Simulation summary

Crystal & Case & Method & Remark & Height of the H atom above its initial position at 1.45 fs [Å] & Height of the H atom above its initial position at 3.05 fs [Å] & Height of the H atom above its initial position at 5.04 fs [Å] & Height of the H atom above its initial position at 9.26 fs [Å] & Height of the H atom above its initial position at 21.58 fs [Å] \\
\hline
a-Si$_2$N$_2$O with 1.7 NH$_2$/nm², 3.4 OH/nm² and 3.4 NH/nm² & recoil ejection of H from the surface, single trajectory, H bonded to 1 surface O atom and 1.06 Å lower than the highest atom, given 7.368 eV of kinetic energy along the outward normal, 1.18 nm² supercell, T = 0 K & r2SCAN molecular dynamics & a learned potential made the glass & 0.54 & 1.06 & 1.52 & 2.01 & 2.51 \\